DFT results

Compound & Case & Theory & Remark & Result \\
\hline
amorphous InGaO_x (In/Ga = 1/2) & O atom (bonded to 3 Ga; 2.98 Å from the defect) at interstitial H (charge +1; as a hydroxyl; nearest metals Ga at 2.5 Å, Ga at 2.6 Å, Ga at 2.8 Å, Ga at 2.9 Å and In at 3.1 Å) & HSE06 on r²SCAN geometries & such values missed their lab check; a learned potential made the glass; includes a lasting rearrangement of the glass & quadrupole coupling C_Q of ¹⁷O 5.35 MHz \\
amorphous Ga-Zn oxide (Ga:Zn = 5:1) & O atom (bonded to 3 Ga; to 2 Ga without the defect; 2.85 Å from the defect) at interstitial H (charge -1; as a hydroxyl; nearest metals Ga at 2.4 Å, Ga at 2.6 Å, Ga at 2.7 Å, Zn at 3.0 Å and Ga at 3.2 Å) & r2SCAN & such values missed their lab check; a learned potential made the glass; metals trap two of the electrons & quadrupole coupling C_Q of ¹⁷O 5.30 MHz; field-gradient asymmetry η 0.41 \\
amorphous GaZnO_x (Ga/Zn = 1/2) & O atom (bonded to 1 Ga and 2 Zn; 2.67 Å from the defect) at interstitial H (charge -1; as H on metal; nearest metals Zn at 1.6 Å, Zn at 1.7 Å, Ga at 2.5 Å, Zn at 2.9 Å and Zn at 2.9 Å) & r2SCAN & such values missed their lab check; a learned potential made the glass; usually not the lowest form at this charge; includes a lasting rearrangement of the glass & quadrupole coupling C_Q of ¹⁷O 5.08 MHz; field-gradient asymmetry η 0.79 \\
amorphous 3:2:1 indium-gallium-zinc oxide & O atom (bonded to 1 In, 1 Ga and 2 Zn; 2.82 Å from the defect) at an O vacancy (charge +2; the missing O was bonded to 1 In, 1 Ga and 2 Zn; nearest metals Ga at 2.3 Å, Zn at 2.3 Å, Zn at 2.5 Å, In at 2.6 Å and Zn at 3.1 Å) & HSE06 on r²SCAN geometries & such values missed their lab check; a learned potential made the glass & quadrupole coupling C_Q of ¹⁷O -2.67 MHz \\
amorphous InZnO_x (In/Zn = 2/1) & O atom (bonded to 3 In; 2.11 Å from the defect) at interstitial H (charge -1; as a hydroxyl; nearest metals Zn at 2.4 Å, Zn at 2.7 Å, Zn at 2.7 Å, In at 2.8 Å and In at 2.9 Å) & r2SCAN & such values missed their lab check; a learned potential made the glass; it may ionize in a larger cell; metals trap two of the electrons, and in HSE06 such forms are almost never as stable as charge +1; includes a lasting rearrangement of the glass & quadrupole coupling C_Q of ¹⁷O 4.75 MHz; field-gradient asymmetry η 0.47 \\
amorphous GaZnO_x (Ga/Zn = 2/1) & O atom (bonded to 3 Ga; 2.83 Å from the defect) at an O vacancy (charge 0; the missing O was bonded to 2 Ga and 1 Zn; nearest metals Zn at 1.5 Å, Ga at 1.6 Å, Ga at 1.8 Å, Ga at 3.1 Å and Ga at 3.3 Å) & HSE06 on r²SCAN geometries & such values missed their lab check; a learned potential made the glass & quadrupole coupling C_Q of ¹⁷O 5.57 MHz \\
amorphous InGaO_x (In/Ga = 2/1) & O atom (bonded to 2 In and 1 Ga at 1.83 to 2.23 Å), defect-free, melt-quenched sample 7 & LAK on r²SCAN geometries & such values missed their lab check; a learned potential made the glass & quadrupole coupling C_Q of ¹⁷O 4.87 MHz \\
amorphous InGaO_x (In/Ga = 3/1) & O atom (bonded to 3 In and 1 Ga; 2.88 Å from the defect) at an O vacancy holding two H (charge +2; as one H on metal and a hydroxyl; the missing O was bonded to 2 In and 2 Ga; nearest metals Ga at 1.8 Å, In at 2.4 Å, Ga at 2.4 Å, In at 2.4 Å and Ga at 3.4 Å) & HSE06 on r²SCAN geometries & such values missed their lab check; a learned potential made the glass; the sign means little, as η is near 1 & quadrupole coupling C_Q of ¹⁷O 2.31 MHz \\